MoSnPtS<sub>6</sub> (P312) by rVV10 → heat of formation -0.49 eV/atom
Au<sub>4</sub>Rh (I4/m) by GGA-PBEsol → heat of formation 0.10 eV/atom